Relaxed structures from a DFT study of interstitial Fe in B4C (Cm)

They can include metastable forms and reference structures, such as a clean host or a free molecule. Learned potentials proposed many of the starting structures, and made any amorphous part.

A periodic cell (B96C24Fe, charge -3, net moment 1 μB), relaxed in HSE06 with forces of up to 0.11 eV/Å left:
121
Lattice="-4.8622 0 8.8409 -8.7521 -5.594 -0.0004 8.7521 -5.594 0.0004" pbc="T T T"
C -2.661 -8.39 0.001
B 4.115 -2.801 0.166
B 0.843 -9.743 0.51
B -3.472 -6.978 0.522
B 0.849 -7.035 0.509
B 5.25 -6.953 0.513
B -3.499 -4.235 0.511
B 5.285 -4.211 0.524
B 0.826 -4.108 0.504
B 0.824 -1.472 0.498
B -1.972 -9.278 1.329
B -1.974 -7.499 1.329
B -6.396 -6.367 1.342
B -6.424 -4.631 1.346
B -2.004 -3.694 1.313
B -2.005 -1.901 1.31
B -0.592 -10.276 1.41
B 3.807 -7.488 1.435
B 2.33 -6.56 1.35
B -0.59 -6.499 1.412
B 2.37 -4.824 1.35
B -0.59 -4.686 1.416
B -4.945 -3.7 1.435
B -0.593 -0.901 1.416
Fe 2.458 -2.807 1.51
B -4.862 -7.046 1.616
B 3.9 -4.138 1.622
B -3.308 -9.873 2.306
B 0.897 -9.747 2.263
B 0.899 -7.033 2.263
B 5.34 -6.953 2.268
B -3.315 -6.908 2.305
B -3.41 -4.235 2.265
B 0.919 -4.196 2.269
B 0.917 -1.392 2.264
B -2.519 -8.39 2.785
B -6.998 -5.55 2.811
B 1.755 -5.637 2.815
B -2.546 -2.797 2.772
B -4.388 -8.39 2.892
B -8.763 -5.577 2.905
B -0.008 -5.61 2.907
B -4.331 -2.798 2.887
C 1.063 -8.39 3.09
B -4.667 -5.867 3.056
C -3.209 -5.564 3.114
C 5.544 -5.621 3.114
B 4.084 -5.324 3.057
C 1.121 -2.792 3.11
B -0.234 -2.803 3.538
B -0.272 -8.394 3.582
C -5.903 -5.62 3.968
C 2.849 -5.569 3.972
C -1.599 -8.392 4.106
C -1.575 -2.797 4.064
B -6.778 -8.389 4.441
C -5.052 -8.388 4.416
C -9.459 -5.592 4.41
B -2.436 -5.567 4.442
C -0.705 -5.592 4.411
B -6.769 -2.799 4.381
C -5.05 -2.794 4.36
B -2.437 -0.031 4.441
B -5.913 -6.933 4.906
B 2.877 -6.918 4.863
B -5.869 -4.27 4.861
B 2.842 -4.253 4.907
B -1.559 -9.762 4.953
B -1.552 -7.019 4.95
B -1.542 -4.149 4.962
B -1.54 -1.445 4.961
B -4.408 -3.696 5.733
B -4.41 -1.9 5.73
B -4.425 -9.294 5.764
B -7.366 -7.477 5.842
B -4.424 -7.488 5.762
B 1.405 -7.474 5.795
B -8.8 -6.498 5.773
B -0.038 -6.488 5.757
B -8.795 -4.699 5.754
B -0.047 -4.69 5.772
B -7.346 -3.716 5.796
B 1.388 -3.709 5.842
B -2.998 -10.292 5.852
B -2.994 -6.492 5.855
B -2.988 -4.673 5.86
B -2.988 -0.921 5.862
B 2.904 -6.966 6.636
B -5.846 -4.223 6.634
B -1.482 -9.773 6.693
B -5.866 -6.961 6.676
B -1.476 -7.008 6.691
B 2.886 -4.224 6.675
B -1.483 -4.143 6.725
B -1.48 -1.449 6.723
B -5.005 -8.389 7.196
B -9.355 -5.599 7.21
B -0.6 -5.585 7.211
B -4.981 -2.795 7.151
B -6.806 -8.393 7.327
B -11.157 -5.6 7.322
B -2.402 -5.589 7.324
B -6.772 -2.799 7.265
C -1.364 -8.39 7.519
C -5.729 -5.583 7.496
C 3.019 -5.603 7.494
C -1.383 -2.794 7.548
B -2.714 -8.39 7.985
B -7.063 -5.596 8.007
B 1.688 -5.592 8.011
C -4.093 -2.792 8.431
B -2.587 -2.798 8.443
C -4.06 -8.39 8.482
C -8.404 -5.591 8.493
C 0.349 -5.597 8.496
C -11.906 -5.566 8.806
B -4.867 -5.587 8.828
C -3.148 -5.618 8.808
B 3.877 -5.597 8.826
B -9.238 -2.798 8.839
C -7.505 -2.795 8.784

A periodic cell (B96C24Fe, charge +3, net moment 5 μB), relaxed in HSE06 with forces of up to 0.11 eV/Å left:
121
Lattice="-4.8622 0 8.8409 -8.7521 -5.594 -0.0004 8.7521 -5.594 0.0004" pbc="T T T"
B -4.375 -2.797 0.002
B 0.866 -9.727 0.516
B 0.865 -7.055 0.515
B 5.247 -6.956 0.528
B -3.45 -6.942 0.506
B -3.506 -4.231 0.528
B 0.815 -4.232 0.474
B 5.301 -4.248 0.508
B 0.817 -1.363 0.476
B -1.98 -9.285 1.345
B -1.978 -7.501 1.342
B -6.362 -6.358 1.327
B 2.392 -4.834 1.321
B -2.006 -3.697 1.343
Fe 2.126 -2.795 1.339
B -2.004 -1.901 1.341
B -0.572 -10.256 1.435
B 3.819 -7.49 1.442
B -4.837 -7.424 1.429
B 2.373 -6.561 1.355
B -0.574 -6.521 1.436
B -0.606 -4.713 1.427
B -6.376 -4.632 1.353
B 3.913 -3.759 1.432
B -4.936 -3.69 1.444
B -0.608 -0.875 1.429
B 0.933 -9.736 2.28
B -3.388 -6.953 2.29
B 0.931 -7.042 2.278
B 5.326 -6.967 2.281
B -7.872 -6.936 2.299
B -3.429 -4.218 2.28
B 0.881 -4.247 2.297
B 5.362 -4.233 2.29
B -2.525 -8.389 2.802
B 1.812 -5.639 2.809
B -6.941 -5.545 2.812
B -2.553 -2.796 2.794
B -4.306 -8.388 2.939
B -8.754 -5.551 2.924
B -0.002 -5.631 2.922
B -4.346 -2.795 2.919
C 1.066 -8.388 3.112
C -3.294 -5.59 3.106
C 5.459 -5.595 3.107
C 1.08 -2.795 3.093
B -0.267 -8.389 3.623
B -4.635 -5.567 3.601
B 4.116 -5.62 3.599
B -0.291 -2.796 3.551
C -1.613 -8.39 4.102
C -5.988 -5.587 4.079
C 2.763 -5.6 4.078
C -1.609 -2.795 4.09
B -6.799 -8.391 4.433
C -5.072 -8.392 4.397
C -9.465 -5.589 4.409
B -2.433 -5.591 4.431
C -0.714 -5.599 4.407
B -6.81 -2.796 4.43
C -5.083 -2.796 4.401
B -2.434 -0.004 4.432
B 2.811 -6.957 4.95
B -5.935 -6.949 4.938
B -5.941 -4.228 4.949
B -1.558 -4.161 4.948
B 2.815 -4.24 4.939
B -1.56 -1.434 4.949
B -1.568 -9.753 4.957
B -1.571 -7.03 4.957
B -4.431 -9.296 5.76
B -7.383 -7.478 5.846
B -4.429 -7.492 5.756
B -8.805 -6.491 5.765
B -0.059 -6.499 5.772
B -8.808 -4.695 5.769
B -0.051 -4.701 5.762
B -4.438 -3.698 5.762
B -4.436 -1.9 5.76
B -3.007 -10.277 5.859
B 1.37 -7.479 5.862
B -3.01 -6.498 5.862
B -3.007 -4.676 5.861
B -7.385 -3.702 5.862
B 1.367 -3.704 5.85
B -3.009 -0.911 5.865
B -1.486 -9.758 6.698
B -5.865 -6.969 6.68
B -1.489 -7.021 6.697
B 2.885 -6.964 6.696
B -5.869 -4.223 6.693
B -1.486 -4.179 6.697
B 2.885 -4.216 6.681
B -1.49 -1.412 6.698
B -4.989 -8.39 7.198
B -9.368 -5.587 7.22
B -0.616 -5.598 7.219
B -5.011 -2.797 7.203
B -6.773 -8.388 7.313
B -11.161 -5.576 7.328
B -2.409 -5.607 7.327
B -6.792 -2.796 7.335
C -1.349 -8.389 7.524
C -5.735 -5.602 7.503
C 3.017 -5.585 7.505
C -1.303 -2.796 7.52
B -2.705 -2.795 7.739
B -2.701 -8.391 7.967
B -7.086 -5.575 7.962
B 1.666 -5.611 7.962
C -4.043 -8.391 8.488
C -8.414 -5.586 8.502
C 0.338 -5.6 8.502
C -3.996 -2.795 8.471
B -4.897 -11.143 8.825
B -9.174 -8.392 8.811
C -7.472 -8.392 8.814
B -4.897 -5.64 8.823
C -3.152 -5.64 8.803
C -11.902 -5.547 8.805
C -7.515 -2.797 8.821

A periodic cell (B96C24Fe, charge +2, net moment 2 μB), relaxed in HSE06 with forces of up to 0.13 eV/Å left:
121
Lattice="-4.8622 0 8.8409 -8.7521 -5.594 -0.0004 8.7521 -5.594 0.0004" pbc="T T T"
B -4.377 -2.797 0
B 0.865 -9.735 0.519
B 0.868 -7.041 0.514
B 5.245 -6.956 0.528
B -3.459 -6.941 0.509
B -3.508 -4.231 0.527
B 0.8 -4.214 0.482
B 5.287 -4.245 0.512
B 0.813 -1.399 0.477
B -1.985 -9.288 1.344
B -1.982 -7.505 1.34
B -6.334 -6.379 1.325
B 2.348 -4.782 1.333
B -2.012 -3.698 1.346
B -2.008 -1.899 1.345
B -0.574 -10.261 1.432
B 3.811 -7.486 1.438
B -4.84 -7.431 1.429
B -0.575 -6.525 1.432
B 2.377 -6.524 1.358
B -0.612 -4.713 1.427
B -6.389 -4.645 1.358
B -4.943 -3.694 1.44
B 3.908 -3.721 1.439
Fe 2.112 -2.78 1.365
B -0.598 -0.886 1.431
B 0.931 -9.743 2.282
B -3.392 -6.952 2.285
B 0.934 -7.033 2.278
B 5.319 -6.967 2.28
B -3.435 -4.217 2.278
B 0.863 -4.235 2.3
B 5.352 -4.232 2.283
B 0.875 -1.374 2.318
B -2.531 -8.391 2.799
B -6.943 -5.557 2.808
B 1.797 -5.624 2.811
B -2.558 -2.795 2.795
B -4.309 -8.386 2.93
B -8.751 -5.558 2.916
B -0.012 -5.631 2.917
B -4.353 -2.796 2.914
C 1.074 -8.387 3.109
C -3.292 -5.589 3.104
C 5.455 -5.595 3.107
C 1.099 -2.794 3.1
B -0.277 -2.809 3.524
B -0.263 -8.387 3.607
B -4.635 -5.574 3.592
B 4.111 -5.615 3.593
C -1.607 -8.391 4.094
C -5.985 -5.587 4.08
C 2.761 -5.597 4.078
C -1.594 -2.798 4.08
B -6.796 -8.394 4.439
C -5.067 -8.388 4.4
B -11.18 -5.597 4.425
C -9.457 -5.585 4.404
B -2.429 -5.594 4.427
C -0.711 -5.604 4.407
B -6.801 -2.797 4.424
C -5.077 -2.795 4.402
B 2.815 -6.956 4.949
B -5.934 -6.95 4.942
B -5.934 -4.23 4.947
B -1.553 -4.162 4.943
B 2.823 -4.239 4.942
B -1.549 -1.434 4.94
B -1.562 -9.752 4.952
B -1.563 -7.032 4.953
B -4.425 -9.293 5.761
B -7.38 -7.483 5.849
B -4.427 -7.492 5.761
B -8.8 -6.49 5.763
B -0.056 -6.498 5.773
B -8.805 -4.693 5.768
B -0.051 -4.702 5.763
B -4.43 -3.698 5.762
B -4.431 -1.897 5.761
B -3.002 -10.28 5.853
B 1.372 -7.483 5.856
B -3.005 -6.501 5.855
B -3.003 -4.682 5.851
B -7.378 -3.703 5.855
B 1.374 -3.71 5.852
B -3 -0.91 5.853
B -1.487 -9.762 6.696
B -5.864 -6.973 6.685
B -1.49 -7.019 6.696
B 2.887 -6.965 6.696
B -5.864 -4.223 6.691
B -1.485 -4.177 6.689
B 2.893 -4.22 6.685
B -1.481 -1.416 6.685
B -4.986 -8.391 7.203
B -9.367 -5.59 7.214
B -0.618 -5.596 7.216
B -5.001 -2.799 7.197
B -6.773 -8.395 7.316
B -11.162 -5.586 7.321
B -2.415 -5.6 7.321
B -6.79 -2.799 7.331
C -1.35 -8.39 7.52
C -5.738 -5.603 7.503
C 3.02 -5.589 7.512
C -1.319 -2.795 7.508
B -2.704 -2.795 7.835
B -2.699 -8.39 7.972
B -7.087 -5.577 7.961
B 1.668 -5.607 7.969
C -4.038 -8.391 8.493
C -8.413 -5.584 8.499
C 0.337 -5.6 8.5
C -4.016 -2.796 8.486
B -4.892 -11.153 8.84
B -9.188 -8.388 8.817
C -7.481 -8.392 8.811
C -11.896 -5.566 8.81
B -4.902 -5.633 8.83
C -3.16 -5.616 8.804
C -7.512 -2.796 8.823

A periodic cell (B96C24Fe, charge +2, net moment 4 μB), relaxed in HSE06 with forces of up to 0.18 eV/Å left:
121
Lattice="-4.8622 0 8.8409 -8.7521 -5.594 -0.0004 8.7521 -5.594 0.0004" pbc="T T T"
B -4.373 -2.798 0
B 0.867 -9.734 0.514
B 0.871 -7.048 0.512
B 5.246 -6.956 0.528
B -3.454 -6.944 0.506
B -3.5 -4.231 0.527
B 0.827 -4.218 0.474
B 5.303 -4.243 0.505
B 0.828 -1.376 0.475
B -1.976 -9.284 1.342
B -1.978 -7.497 1.341
B -6.362 -6.365 1.329
B 2.393 -4.823 1.325
B -2.001 -3.694 1.348
B -2.004 -1.896 1.347
B -0.567 -10.254 1.428
B 3.811 -7.493 1.435
B -4.84 -7.419 1.43
B -0.567 -6.527 1.429
B 2.374 -6.545 1.357
B -0.596 -4.712 1.424
B -6.375 -4.643 1.355
B 3.916 -3.771 1.431
B -4.937 -3.694 1.437
Fe 2.135 -2.8 1.378
B -0.595 -0.882 1.428
B -3.386 -9.824 2.285
B 0.932 -9.742 2.28
B -3.39 -6.957 2.286
B 0.934 -7.039 2.277
B 5.317 -6.967 2.278
B -7.867 -6.947 2.308
B -3.43 -4.219 2.277
B 0.885 -4.236 2.305
B -2.525 -8.389 2.796
B -6.943 -5.55 2.807
B 1.809 -5.632 2.805
B -2.563 -2.794 2.797
B -4.308 -8.391 2.928
B -8.755 -5.559 2.915
B -0.004 -5.629 2.913
B -4.354 -2.798 2.911
C 1.07 -8.39 3.112
C -3.296 -5.591 3.104
C 5.457 -5.595 3.105
C 1.05 -2.794 3.126
B -0.266 -8.389 3.607
B -4.64 -5.572 3.592
B 4.112 -5.615 3.591
B -0.307 -2.798 3.574
C -1.61 -8.389 4.096
C -5.989 -5.585 4.08
C 2.763 -5.6 4.079
C -1.63 -2.795 4.098
B -6.805 -8.389 4.438
C -5.074 -8.388 4.395
B -11.185 -5.594 4.428
C -9.464 -5.585 4.405
B -2.431 -5.594 4.426
C -0.711 -5.598 4.405
B -6.803 -2.797 4.423
C -5.078 -2.795 4.402
B 2.814 -6.957 4.949
B -5.937 -6.947 4.941
B -5.937 -4.229 4.947
B -1.563 -4.162 4.95
B 2.816 -4.238 4.938
B -1.561 -1.43 4.949
B -1.566 -9.75 4.953
B -1.562 -7.029 4.951
B -4.431 -9.293 5.758
B -4.43 -7.491 5.757
B -8.805 -6.49 5.764
B -0.056 -6.496 5.77
B -8.81 -4.692 5.767
B -0.053 -4.697 5.764
B -4.436 -3.698 5.765
B -4.435 -1.898 5.764
B -3.006 -10.276 5.856
B -7.381 -7.479 5.853
B 1.37 -7.482 5.854
B -3.004 -6.505 5.855
B -3.008 -4.686 5.86
B -7.382 -3.704 5.855
B 1.372 -3.705 5.854
B -3.007 -0.906 5.862
B -1.488 -9.759 6.696
B -5.863 -6.969 6.684
B -1.486 -7.022 6.694
B 2.883 -6.964 6.693
B -5.87 -4.222 6.691
B -1.489 -4.18 6.696
B 2.889 -4.217 6.682
B -1.488 -1.412 6.695
B -4.987 -8.391 7.199
B -9.368 -5.588 7.216
B -0.616 -5.597 7.217
B -5.015 -2.796 7.2
B -6.771 -8.39 7.316
B -11.163 -5.577 7.326
B -2.411 -5.613 7.326
B -6.796 -2.797 7.329
C -1.35 -8.39 7.523
C -5.734 -5.601 7.506
C 3.019 -5.585 7.506
C -1.319 -2.796 7.518
B -2.715 -2.8 7.791
B -2.701 -8.392 7.974
B -7.083 -5.576 7.964
B 1.67 -5.608 7.965
C -4.043 -8.39 8.489
C -8.413 -5.585 8.5
C 0.34 -5.601 8.5
C -4.02 -2.796 8.463
B -4.893 -11.153 8.831
B -9.185 -8.392 8.818
C -7.476 -8.388 8.812
C -11.896 -5.556 8.808
B -4.892 -5.633 8.83
C -3.146 -5.628 8.806
C -7.51 -2.794 8.823

A periodic cell (B96C24Fe, charge +2, net moment 4 μB), relaxed in DD-RSH-CAM with forces of up to 0.11 eV/Å left:
121
Lattice="-4.8622 0 8.8409 -8.7521 -5.594 -0.0004 8.7521 -5.594 0.0004" pbc="T T T"
B 0.864 -9.729 0.515
B 0.868 -7.052 0.512
B 5.248 -6.955 0.529
B -3.45 -6.94 0.507
B -3.501 -4.232 0.527
B 0.825 -4.225 0.47
B 5.306 -4.246 0.505
B 0.831 -1.369 0.472
B -1.973 -9.283 1.34
B -1.974 -7.5 1.339
B -6.355 -6.353 1.33
B 2.397 -4.837 1.324
B -2.001 -3.697 1.35
B -2.002 -1.897 1.348
B -0.57 -10.253 1.429
B 3.813 -7.492 1.436
B -4.829 -7.403 1.431
B 2.373 -6.555 1.359
B -0.57 -6.528 1.429
B -0.597 -4.712 1.421
B -6.38 -4.633 1.356
B 3.926 -3.782 1.431
B -4.938 -3.694 1.437
Fe 2.147 -2.8 1.378
B -0.594 -0.881 1.425
B 0.929 -9.739 2.282
B -3.385 -6.952 2.286
B 0.93 -7.041 2.279
B 5.32 -6.966 2.28
B -7.869 -6.944 2.306
B -3.43 -4.22 2.279
B 0.879 -4.24 2.305
B 5.37 -4.234 2.283
B -2.527 -8.39 2.797
B 1.809 -5.634 2.807
B -6.943 -5.549 2.808
B -2.562 -2.795 2.799
B -4.31 -8.391 2.925
B -8.757 -5.56 2.916
B -0.006 -5.628 2.914
B -4.355 -2.797 2.914
C 1.07 -8.39 3.113
C -3.293 -5.59 3.106
C 5.459 -5.595 3.107
C 1.044 -2.795 3.124
B -0.266 -8.39 3.609
B -4.638 -5.571 3.592
B 4.114 -5.614 3.591
B -0.307 -2.797 3.587
C -1.611 -8.39 4.095
C -5.988 -5.584 4.079
C 2.763 -5.6 4.078
C -1.633 -2.796 4.099
B -6.806 -8.39 4.434
C -5.074 -8.387 4.391
B -11.183 -5.595 4.427
C -9.464 -5.581 4.404
B -2.43 -5.595 4.426
C -0.711 -5.601 4.404
B -6.803 -2.798 4.422
C -5.077 -2.794 4.402
B 2.812 -6.955 4.948
B -5.939 -6.946 4.939
B -5.936 -4.23 4.948
B -1.564 -4.162 4.95
B 2.817 -4.239 4.936
B -1.56 -1.431 4.949
B -1.569 -9.748 4.955
B -1.564 -7.033 4.953
B -4.43 -9.291 5.757
B -4.431 -7.49 5.755
B -8.805 -6.49 5.763
B -0.056 -6.496 5.771
B -8.81 -4.692 5.769
B -0.054 -4.697 5.762
B -4.435 -3.697 5.767
B -4.437 -1.896 5.764
B -3.008 -10.276 5.856
B -7.384 -7.48 5.851
B 1.368 -7.481 5.853
B -3.006 -6.506 5.856
B -3.009 -4.685 5.859
B -7.382 -3.705 5.854
B 1.371 -3.707 5.852
B -3.007 -0.908 5.862
B -1.489 -9.758 6.7
B -5.865 -6.969 6.683
B -1.486 -7.022 6.697
B 2.882 -6.961 6.694
B -5.868 -4.223 6.693
B -1.488 -4.177 6.696
B 2.89 -4.218 6.68
B -1.486 -1.416 6.695
B -4.988 -8.39 7.199
B -9.369 -5.589 7.219
B -0.617 -5.595 7.219
B -5.016 -2.795 7.204
B -6.773 -8.392 7.318
B -11.164 -5.579 7.329
B -2.413 -5.611 7.327
B -6.799 -2.797 7.332
C -1.348 -8.39 7.523
C -5.732 -5.603 7.504
C 3.022 -5.583 7.505
C -1.324 -2.796 7.524
B -2.724 -2.8 7.769
B -2.7 -8.391 7.973
B -7.081 -5.576 7.961
B 1.672 -5.611 7.962
C -4.043 -8.391 8.485
C -8.41 -5.583 8.498
C 0.342 -5.602 8.497
C -4.02 -2.797 8.465
B -4.892 -11.148 8.83
B -9.19 -8.391 8.823
C -7.481 -8.388 8.809
C -11.896 -5.551 8.808
B -4.893 -5.635 8.828
C -3.145 -5.633 8.806
B -9.233 -2.798 8.84
C -7.509 -2.795 8.824

A periodic cell (B96C24Fe, charge +1, net moment 3 μB), relaxed in DD-RSH-CAM with forces of up to 0.14 eV/Å left:
121
Lattice="-4.8622 0 8.8409 -8.7521 -5.594 -0.0004 8.7521 -5.594 0.0004" pbc="T T T"
B 0.865 -9.736 0.514
B 0.868 -7.045 0.514
B 5.243 -6.955 0.525
B -3.458 -6.943 0.51
B -3.507 -4.232 0.526
B 0.817 -4.201 0.492
B 5.296 -4.245 0.51
B 0.819 -1.393 0.494
B -1.975 -9.284 1.341
B -1.975 -7.5 1.338
B -6.355 -6.383 1.326
B 2.397 -4.805 1.323
B -2.006 -3.7 1.346
B -2.006 -1.896 1.343
B -0.572 -10.256 1.427
B 3.806 -7.489 1.434
B -4.835 -7.421 1.433
B -0.572 -6.523 1.429
B 2.369 -6.538 1.355
B -6.383 -4.651 1.351
B -0.598 -4.71 1.428
B 3.918 -3.763 1.435
B -4.946 -3.695 1.437
Fe 2.146 -2.797 1.385
B -0.599 -0.881 1.431
B 0.93 -9.744 2.276
B -7.869 -6.963 2.303
B -3.388 -6.952 2.28
B 0.931 -7.036 2.276
B 5.317 -6.966 2.276
B -3.434 -4.22 2.277
B 0.882 -4.222 2.302
B 5.365 -4.233 2.28
B -2.528 -8.389 2.797
B -6.946 -5.558 2.799
B 1.806 -5.626 2.799
B -2.562 -2.795 2.794
B -4.303 -8.39 2.919
B -8.751 -5.567 2.914
B 0.001 -5.619 2.913
B -4.355 -2.795 2.911
C 1.074 -8.39 3.107
C -3.291 -5.591 3.105
C 5.459 -5.596 3.107
C 1.052 -2.796 3.132
B -0.263 -8.391 3.596
B -4.641 -5.581 3.578
B 4.11 -5.606 3.582
B -0.297 -2.796 3.589
C -1.605 -8.391 4.093
C -5.989 -5.586 4.074
C 2.762 -5.598 4.075
C -1.63 -2.796 4.092
B -6.808 -8.39 4.437
C -5.071 -8.389 4.391
C -9.463 -5.584 4.401
B -2.429 -5.592 4.426
C -0.71 -5.602 4.402
B -6.805 -2.797 4.418
C -5.082 -2.796 4.396
B -2.43 -0.002 4.427
B 2.814 -6.955 4.943
B -5.934 -6.949 4.936
B -5.937 -4.231 4.943
B 2.818 -4.237 4.936
B -1.564 -9.75 4.951
B -1.562 -7.032 4.95
B -1.563 -4.158 4.95
B -1.562 -1.435 4.95
B -4.427 -9.293 5.755
B -4.426 -7.493 5.753
B -8.805 -6.493 5.762
B -0.056 -6.496 5.766
B -8.808 -4.695 5.763
B -0.051 -4.698 5.761
B -4.434 -3.699 5.76
B -4.433 -1.898 5.757
B -3.003 -10.277 5.854
B -7.377 -7.478 5.854
B 1.37 -7.48 5.85
B -3.004 -6.502 5.855
B -3.004 -4.684 5.857
B -7.383 -3.703 5.852
B 1.375 -3.704 5.857
B -3.005 -0.906 5.86
B -1.486 -9.761 6.697
B -5.858 -6.967 6.683
B -1.487 -7.019 6.696
B 2.886 -6.962 6.689
B -5.868 -4.223 6.689
B -1.483 -4.173 6.695
B 2.893 -4.218 6.682
B -1.483 -1.42 6.694
B -4.983 -8.39 7.199
B -9.366 -5.592 7.214
B -0.613 -5.594 7.215
B -5.007 -2.795 7.195
B -6.768 -8.39 7.321
B -11.164 -5.585 7.328
B -2.412 -5.601 7.328
B -6.794 -2.795 7.328
C -1.351 -8.39 7.52
C -5.73 -5.6 7.506
C 3.022 -5.585 7.506
C -1.332 -2.796 7.517
B -2.711 -2.797 7.907
B -2.7 -8.39 7.979
B -7.079 -5.578 7.965
B 1.674 -5.609 7.966
C -4.042 -8.39 8.488
C -8.41 -5.583 8.496
C 0.343 -5.602 8.496
C -4.051 -2.795 8.472
B -4.889 -11.162 8.834
B -9.191 -8.392 8.828
C -7.481 -8.39 8.808
C -11.902 -5.565 8.808
B -4.888 -5.622 8.833
C -3.149 -5.623 8.808
B -9.239 -2.798 8.839
C -7.514 -2.796 8.821

A periodic cell (B96C24Fe, net moment 2 μB), relaxed in DD-RSH-CAM:
121
Lattice="-4.8622 0 8.8409 -8.7521 -5.594 -0.0004 8.7521 -5.594 0.0004" pbc="T T T"
B 0.861 -9.742 0.513
B 0.865 -7.039 0.512
B 5.24 -6.955 0.523
B -3.457 -6.947 0.504
B -3.509 -4.232 0.52
B 0.793 -4.181 0.492
B 5.295 -4.24 0.505
B 0.796 -1.412 0.492
B -1.973 -9.285 1.343
B -1.973 -7.499 1.34
B 2.367 -6.523 1.345
B -6.373 -6.411 1.326
B 2.377 -4.779 1.325
B -6.387 -4.666 1.343
B -2.013 -3.699 1.345
B -2.014 -1.896 1.344
B -0.574 -10.258 1.429
B 3.8 -7.487 1.428
B -4.839 -7.449 1.41
B -0.573 -6.523 1.431
B -0.609 -4.713 1.434
B -4.952 -3.699 1.429
B 3.912 -3.734 1.411
Fe 2.119 -2.798 1.395
B -0.609 -0.879 1.434
B 0.932 -9.747 2.273
B -3.396 -6.954 2.275
B 0.934 -7.033 2.272
B 5.31 -6.968 2.275
B -3.441 -4.219 2.271
B 0.87 -4.226 2.311
B 5.356 -4.232 2.275
B 0.87 -1.368 2.31
B -2.528 -8.389 2.793
B -6.952 -5.562 2.796
B 1.801 -5.624 2.796
B -2.571 -2.796 2.793
B -4.306 -8.39 2.907
B -8.756 -5.566 2.915
B -0.004 -5.624 2.915
B -4.364 -2.798 2.906
C 1.075 -8.39 3.1
C -3.291 -5.589 3.102
C 5.461 -5.596 3.102
C 1.057 -2.796 3.144
B -0.264 -8.391 3.586
B -4.641 -5.585 3.569
B 4.111 -5.6 3.57
B -0.292 -2.796 3.582
C -1.604 -8.39 4.09
C -5.987 -5.587 4.069
C 2.765 -5.597 4.07
C -1.629 -2.796 4.083
B -6.801 -8.392 4.44
C -5.066 -8.388 4.387
B 1.946 -8.391 4.415
C -9.459 -5.58 4.402
B -2.428 -5.59 4.426
C -0.709 -5.604 4.401
C -5.082 -2.794 4.394
B -2.428 -0.005 4.425
B -1.563 -9.75 4.949
B -1.559 -7.031 4.948
B 2.815 -6.955 4.942
B -5.932 -6.949 4.935
B -5.933 -4.23 4.939
B 2.824 -4.237 4.935
B -1.559 -1.438 4.95
B -1.562 -4.155 4.951
B -4.421 -7.49 5.749
B -3.002 -10.282 5.848
B -4.421 -9.292 5.751
B 1.367 -7.482 5.845
B -8.808 -6.493 5.764
B -3 -6.499 5.85
B -0.056 -6.494 5.764
B -8.81 -4.694 5.762
B -0.056 -4.695 5.763
B -7.383 -3.704 5.845
B -4.428 -3.695 5.763
B -4.429 -1.9 5.761
B -7.374 -7.48 5.854
B -3.003 -4.68 5.855
B 1.379 -3.706 5.856
B -3.002 -0.912 5.856
B -1.49 -9.766 6.694
B -5.854 -6.967 6.681
B -1.488 -7.015 6.693
B 2.884 -6.968 6.686
B -5.866 -4.218 6.684
B -1.486 -4.152 6.699
B 2.9 -4.218 6.68
B -1.485 -1.44 6.697
B -4.974 -8.389 7.194
B -9.371 -5.596 7.209
B -0.617 -5.588 7.209
B -4.995 -2.795 7.201
B -6.752 -8.391 7.32
B -11.169 -5.597 7.32
B -2.415 -5.591 7.322
B -6.791 -2.797 7.319
C -1.352 -8.39 7.514
C -5.732 -5.599 7.503
C 3.02 -5.586 7.503
C -1.328 -2.795 7.507
B -2.699 -8.39 7.978
B -7.08 -5.579 7.965
B 1.673 -5.607 7.966
B -2.584 -2.797 8.286
C -4.039 -8.39 8.489
C -8.411 -5.583 8.492
C 0.342 -5.603 8.492
C -4.07 -2.796 8.462
B -9.142 -8.391 8.777
C -7.448 -8.389 8.807
B -0.489 -8.391 8.835
C -11.907 -5.566 8.805
B -4.891 -5.616 8.835
C -3.154 -5.619 8.806
B 3.861 -5.572 8.835
C -7.514 -2.794 8.816
